[r2SCAN] (110)-oriented columbite-type Ti₂ZrO₆ surface: specific surface energy = 1.12 J/m²
[the study of doping limits (r²SCAN+rVV10, against HSE06's band edges)] CdHg₂Se₂S in #36: n-type doping limit below the conduction band minimum = -0.77 eV, p-type pinning energy relative to the VBM = 0.03 eV